First-principles data

| compound | symmetry | method | remark | energy of mixing from BeTe and BeS in the F-43m structure [meV/atom] |
|---|---|---|---|---|
| ordered BeTe₀.₂₅S₀.₇₅ | P4̄3m | DFT (LDA) | doubtful: it includes the strain energy of another functional's geometry | 83.95 |